r²SCAN+rVV10 gives the reaction N-H* + SiH3(NSi2H6) → N-SiH2(NSi2H6)* + H2 (first ligand exchange) on β-Si3N4(0001) bearing 6.0 NH2 groups and 6.0 NH groups per nm² (slab model with a 1.50 nm² lateral cell) a Bader charge of the reacting N atom at the transition state of -1.87 e and a Bader charge of the reacting Si atom at the transition state of 3.01 e.
r²SCAN+rVV10 predicts that the reaction SiH4(g) + NH2* → NH(SiH3)* + H2(g) (exchange with a surface group; the two bonds swap partners) at a surface Ga atom on H/GaN(0001), with the reaction site excluded from the H coverage (3/4 ML H, with an H-terminated Ga neighbour, 1.05 nm² supercell) (remark: the saddle covers only a later part of the step; the surface rearranged as it relaxed) has a Bader charge of the reacting N atom at the transition state of -1.69 e and a Bader charge of the reacting Si atom at the transition state of 2.88 e.
r²SCAN+rVV10 predicts that the reaction [C6H5N]H* + AlMe2(OiPr) → [C6H5N]AlMe(OiPr)* + CH4 (AlMe2(OiPr) = isopropoxodimethylaluminium) at a full inhibitor layer of aniline (bound by aniline + OH* → C6H6N* + H2O; 4.5 per nm²), less one molecule per cell, on amorphous Al2O3 with 7.2 OH per nm² (1.11 nm² cell) (remark: one patch of a glass that a learned potential made; the slab has a lower form) has a Bader charge of the reacting N atom at the transition state of -1.75 e, a Bader charge of the reacting H atom at the transition state of 0.34 e, a Bader charge of the reacting Al atom at the transition state of 2.48 e and a Bader charge of the reacting C atom at the transition state of -0.61 e.
r²SCAN+rVV10 predicts that the reaction [C6H5N]H* + MoF6 → [C6H5N]MoF5* + HF at a full inhibitor layer of aniline (bound by aniline → C6H6N* + ½ H2; 4.5 per nm²), less one molecule per cell, on bare TiN(100) (1.78 nm² cell) has a Bader charge of the reacting N atom at the transition state of -1.31 e, a Bader charge of the reacting H atom at the transition state of 0.68 e, a Bader charge of the reacting Mo atom at the transition state of 2.47 e and a Bader charge of the reacting F atom at the transition state of -0.74 e.